DFT results

Task: estimate the r²SCAN result for orthorhombic PdMg2O4 in #74.
Answer: average Bader volume of Mg 4.9 Å³, average Bader volume of Pd 10.9 Å³ and average Bader volume of O 13.9 Å³

Q: What does r²SCAN give for tetragonal Ta2BaAs2 in #139?
A: The average Bader volume of Ba is 26.1 Å³, the average Bader volume of Ta is 18.0 Å³ and the average Bader volume of As is 27.4 Å³.

Q: What does r²SCAN give for tetragonal Ni9Mn2Mg in #123?
A: The average Bader volume of Mg is 4.7 Å³, the average Bader volume of Mn is 10.0 Å³ and the average Bader volume of Ni is 12.3 Å³.

Q: What does r²SCAN+rVV10 give for monoclinic NpPdTlTe3 in #11?
A: The average Bader volume of Tl is 31.0 Å³, the average Bader volume of Pd is 20.5 Å³, the average Bader volume of Np is 22.4 Å³ and the average Bader volume of Te is 38.4 Å³.

Task: estimate the r²SCAN result for tetragonal AlAg3Sr2Ge4 in #115.
Answer: average Bader volume of Sr 19.0 Å³, average Bader volume of Ag 22.1 Å³, average Bader volume of Al 11.3 Å³ and average Bader volume of Ge 24.6 Å³

Q: What does r²SCAN+rVV10 give for orthorhombic BiLa4TeS2 in #74?
A: The average Bader volume of La is 24.0 Å³, the average Bader volume of Bi is 43.5 Å³, the average Bader volume of Te is 41.4 Å³ and the average Bader volume of S is 29.2 Å³.

Task: estimate the r²SCAN result for orthorhombic HfGd2O5 in #63.
Answer: average Bader volume of Gd 15.8 Å³, average Bader volume of Hf 10.6 Å³ and average Bader volume of O 17.1 Å³

Q: What does r²SCAN give for orthorhombic CrAlZnS4 in #74?
A: The average Bader volume of Zn is 13.3 Å³, the average Bader volume of Al is 4.5 Å³, the average Bader volume of Cr is 9.6 Å³ and the average Bader volume of S is 24.4 Å³.

Task: estimate the r²SCAN+U result for RbYPuCl6 in P-31c.
Answer: average Bader volume of Rb 29.9 Å³, average Bader volume of Y 14.1 Å³, average Bader volume of Pu 24.5 Å³ and average Bader volume of Cl 36.8 Å³

Q: What does r²SCAN give for Y4GaSbN in Cmcm?
A: The average Bader volume of Y is 17.2 Å³, the average Bader volume of Ga is 40.6 Å³, the average Bader volume of Sb is 43.5 Å³ and the average Bader volume of N is 15.3 Å³.

Q: What does r²SCAN give for hexagonal VY2B6 in #191?
A: The average Bader volume of Y is 12.5 Å³, the average Bader volume of V is 10.6 Å³ and the average Bader volume of B is 10.1 Å³.

Q: What does r²SCAN give for Sr2AuIn2 in C2/m?
A: The average Bader volume of Sr is 22.0 Å³, the average Bader volume of Au is 34.0 Å³ and the average Bader volume of In is 36.7 Å³.

Q: What does r²SCAN give for trigonal Ca2KCs3F9 in #164?
A: The average Bader volume of Cs is 35.7 Å³, the average Bader volume of K is 17.6 Å³, the average Bader volume of Ca is 11.3 Å³ and the average Bader volume of F is 17.3 Å³.

Q: What does r²SCAN+rVV10 give for monoclinic C5H8O7P2S2 in #15?
A: The average Bader volume of C is 9.3 Å³, the average Bader volume of H is 3.2 Å³, the average Bader volume of P is 3.4 Å³, the average Bader volume of O is 17.1 Å³ and the average Bader volume of S is 24.8 Å³.

Task: estimate the r²SCAN result for orthorhombic Cu2MgY2 in #65.
Answer: average Bader volume of Y 18.6 Å³, average Bader volume of Mg 21.0 Å³ and average Bader volume of Cu 25.6 Å³

Q: What does r²SCAN+U give for triclinic SnCu2TlF8 in #2?
A: The average Bader volume of Tl is 27.7 Å³, the average Bader volume of Cu is 11.8 Å³, the average Bader volume of Sn is 9.4 Å³ and the average Bader volume of F is 15.1 Å³.